DFT results

| Compound | System | Theory | Remark | Result |
|---|---|---|---|---|
| SiH2F(ads) → SiH2(ads) + F(ads) on the Ir(211) surface | - | harmonic transition-state theory on r²SCAN+rVV10//rev-vdW-DF2 | the same calculation in rev-vdW-DF2 missed its lab check on barriers; a pose with a barely broken bond is lower | 200 °C forward rate constant, log10(k/s⁻¹) 3.7; 300 °C forward rate constant, log10(k/s⁻¹) 5.2; 400 °C forward rate constant, log10(k/s⁻¹) 6.3 |
| Na + Cs system (two neutral atoms in free space) | lowest state found, E(AB) − E(A) − E(B) | scalar-relativistic Hartree-Fock | not checked against measurements | V(r = 2 Å) 5.374 eV; V(r = 2.2 Å) 3.273 eV; V(r = 2.4 Å) 2.110 eV; V(r = 2.6 Å) 1.418 eV; V(r = 2.8 Å) 0.965 eV; V(r = 3 Å) 0.645 eV |